Calculated properties

AlGdO₃ perovskite by r²SCAN → density 7.44 g/cc, energy above the convex hull of competing phases -19 meV atom⁻¹, cohesive energy (E_coh) 6.81 eV atom⁻¹; vs measured: density = 7.4 g/cm³ (perovskite, theoretical full density)
Ba₆O₈Zr in Fm-3m, cubic by r²SCAN → density 5.54 g/cc, energy above the convex hull of competing phases 57 meV atom⁻¹, cohesive energy (E_coh) 5.70 eV atom⁻¹
MgMoO₆Se in P2₁2₁2, orthorhombic by r2SCAN+rVV10 → density 4.44 g/cc, energy above the convex hull of competing phases 50 meV atom⁻¹, cohesive energy (E_coh) 4.98 eV atom⁻¹
CsHgGaTe3 in C2/c by r²SCAN → density 5.59 g/cc, energy above the convex hull of competing phases 6 meV atom⁻¹, cohesive energy (E_coh) 2.46 eV atom⁻¹
α-Ti in P63/mmc by r²SCAN → density 4.59 g/cc, energy above the convex hull of competing phases 22 meV atom⁻¹, cohesive energy (E_coh) 4.67 eV atom⁻¹, Fermi-level density of states 0.81 per eV per atom; vs measured: density = 4.5 g/cm³ (α, hexagonal), cohesive energy = 468.92 kJ/mol (hcp)
AgAs₄GaSi₂ in I-4, tetragonal by r²SCAN → density 4.96 g/cc, energy above the convex hull of competing phases 52 meV atom⁻¹, cohesive energy (E_coh) 3.45 eV atom⁻¹
paramontroseite O₂V in Pnma, orthorhombic by r2SCAN+U → density 4.30 g/cc, energy above the convex hull of competing phases 81 meV atom⁻¹, Fermi-level density of states 0.07 per eV per atom; vs measured: density = 4 g/cm³ (paramontroseite, orthorhombic)
Mg₁₂N₃Sc₂ in R-3m, rhombohedral by r²SCAN → density 2.22 g/cc, energy above the convex hull of competing phases 28 meV atom⁻¹, cohesive energy (E_coh) 3.15 eV atom⁻¹, Fermi-level density of states 0.24 per eV per atom
BaMgNdO₆Ta in P2₁, monoclinic by r²SCAN → density 7.43 g/cc, energy above the convex hull of competing phases 15 meV atom⁻¹
Ir₃MgRu₂ in P-62m, hexagonal by r²SCAN → density 15.67 g/cc, energy above the convex hull of competing phases 180 meV atom⁻¹, cohesive energy (E_coh) 5.96 eV atom⁻¹, Fermi-level density of states 0.89 per eV per atom
Be₂GeN₄Si in I-42m, tetragonal by r²SCAN → density 4.16 g/cc, energy above the convex hull of competing phases 5 meV atom⁻¹, cohesive energy (E_coh) 5.49 eV atom⁻¹
Co₄Cu₁₃Mg₆O₂₆Sb₃ in R3, rhombohedral by r2SCAN+U → density 5.61 g/cc, energy above the convex hull of competing phases 35 meV atom⁻¹, Fermi-level density of states 0.19 per eV per atom
AgAs₂GaP₂Si₂ in P-4, tetragonal by r²SCAN → density 4.43 g/cc, cohesive energy (E_coh) 3.63 eV atom⁻¹
BeCo₂O₄ in P6₃mc, hexagonal by r2SCAN+U+rVV10 → density 5.63 g/cc, energy above the convex hull of competing phases 8 meV atom⁻¹
CaH₄Li₂ in Pnma, orthorhombic by r²SCAN → density 1.33 g/cc, energy above the convex hull of competing phases 78 meV atom⁻¹, cohesive energy (E_coh) 2.56 eV atom⁻¹
ZnMnS2 in P-4m2 by r2SCAN+rVV10 → density 3.80 g/cc, energy above the convex hull of competing phases 10 meV atom⁻¹, cohesive energy (E_coh) 3.85 eV atom⁻¹